Computed values

Calculations on Cd5Zn2S7 (space group R3m) with Stillinger-Weber (force field) yield a volume per atom of 23 Å³ per atom.
Calculations on Ga4N3As (space group Amm2) (at 1.5 GPa) with r2SCAN meta-GGA yield a density of electronic states g(E) within roughly 0.2 eV on either side of the Fermi level of 0.061 states/eV per atom.
Calculations on Ni2PdRuSi4 (space group #6) (+2.25% uniaxial deformation along [010], cell otherwise fixed) with PET-OMAD-S (machine-learned potential) yield a ΔE vs. the undeformed cell of 3.968 meV per atom and a uniaxial stress σ (positive in tension) of 4.168 GPa.
Calculations on Ti2SnBa3O9 (space group #123) with HSE06 hybrid DFT yield a theoretical smallest direct gap of 3.360 eV.